DFT results

HSE06+D3 predicts that CaHg<sub>3</sub>Cd<sub>3</sub>O<sub>6</sub>(OH)Cl in P-3m1, No. 164 has a calculated min. direct gap of 2.35 eV, a calculated band-gap energy (incl. SOC) of 2.36 eV, a mass density of 7.32 g/cm^3 and an E<sub>compound</sub> − E<sub>competing</sub> phases of 24 meV atom⁻¹.

DFT-r2SCAN predicts that Ca2MgCu2 in Immm has a ΔH<sub>f</sub> of -0.10 eV atom⁻¹.

DFT-r2SCAN predicts that TlMg<sub>7</sub>ScSi<sub>7</sub>F<sub>48</sub> in P1, No. 1 has a V/N of 11.6 Å3/atom.

r²SCAN+rVV10 gives Co2TaTe2 in Pnma a ΔH<sub>f</sub> of -0.25 eV atom⁻¹.

r²SCAN+U gives Li<sub>16</sub>Ni<sub>4</sub>MoO<sub>4</sub>(PO<sub>4</sub>)<sub>7</sub> in P1, No. 1 a modulus of rigidity of 29 GPa and an elastic modulus of 73 GPa.

DFT-r2SCAN predicts that CoMnV<sub>5</sub>N<sub>7</sub> in P3m1, No. 156 has a mass density of 6.51 g/cm^3, an E<sub>compound</sub> − E<sub>competing</sub> phases of 43 meV atom⁻¹, an energy of cohesion of 5.64 eV atom⁻¹ and a total density of states (TDOS) at E<sub>F</sub> of 0.14 per eV per atom.

an optimally tuned hybrid with spin-orbit coupling gives KGe5P7 in P2/m a calculated electronic band gap of 0.85 eV.

HSE06, as a correction to r²SCAN+rVV10 gives the (001) surface of Mn3PdO8·4H2O in P-1 a HSE06 depth of the valence band maximum below the vacuum level of 8.78 eV and an electron affinity χ of the lowest-energy surface calculated with HSE06 of 5.99 eV.

DFT-PBEsol predicts that BaAu<sub>2</sub>O<sub>2</sub> in I4<sub>1</sub>/amd, No. 141 has a bulk elastic modulus of 72 GPa.

DFT-r2SCAN gives ZnBe<sub>4</sub>Te<sub>5</sub> in R3m, No. 160 a ΔH<sub>f</sub> of -0.46 eV atom⁻¹.

RPBE predicts that monoclinic Cu<sub>6</sub>Sn<sub>5</sub> (21-1) has a vacuum work function of 4.24 eV.

DFT-HSE06 gives TiSi(P<sub>2</sub>O<sub>7</sub>)<sub>2</sub> in P-3, No. 147 a calculated electronic band gap of 5.07 eV.

r²SCAN+rVV10 gives Ba<sub>2</sub>PbMoO<sub>6</sub> in P2<sub>1</sub>/c, No. 14 an average electron effective mass of 0.83 m_0.

DFT-r2SCAN gives LiBeGaAs<sub>2</sub> (112) in P-4m2, No. 115 a surface energy per unit area of 0.68 J m⁻².

r²SCAN+rVV10 gives Sr4LaBiTe4 in I4/m a mass density of 5.42 g/cm^3, an E<sub>compound</sub> − E<sub>competing</sub> phases of 38 meV atom⁻¹ and an energy of cohesion of 4.29 eV atom⁻¹.

DFT-r2SCAN gives U2CN2 in P-3m1 a ΔH<sub>f</sub> of -1.12 eV atom⁻¹.

DFT-r2SCAN predicts that La<sub>4</sub>Os<sub>12</sub>Ir<sub>3</sub>As<sub>49</sub> in R-3, No. 148 has a magnetic moment per atom of 0.00 μB/atom.

r²SCAN+rVV10 gives NaF in P63/mmc a magnetic moment per atom of 0.00 μB/atom.

DFT-r2SCAN gives MgNiH<sub>3</sub> (110) in Pm-3m, No. 221 a r²SCAN adsorption energy of H of -0.23 eV.

r²SCAN+rVV10 gives Li<sub>16</sub>Zn<sub>8</sub>Al<sub>16</sub>Se<sub>37</sub>S<sub>2</sub> in P1, No. 1 a modulus of rigidity of 21 GPa.

DFT-r2SCAN predicts that Ti<sub>2</sub>Si<sub>2</sub>Se in P4/nmm, No. 129 (remark: the magnetic order is undecided) has a magnetic moment per atom of 0.00 μB/atom.

DFT-r2SCAN predicts that Bi<sub>4</sub>NiPd<sub>8</sub>Te<sub>6</sub> in P3m1, No. 156 has a mass density of 9.80 g/cm^3, an energy of cohesion of 3.48 eV atom⁻¹ and a total density of states (TDOS) at E<sub>F</sub> of 0.451 per eV per atom.

DFT-r2SCAN gives CoRh<sub>2</sub>Cd in Fm-3m, No. 225 a calculated electronic band gap of 0.00 eV.

DFT-HSE06 gives PbLu<sub>2</sub>UO<sub>8</sub> in I-4m2, No. 119 a V/N of 12.0 Å3/atom.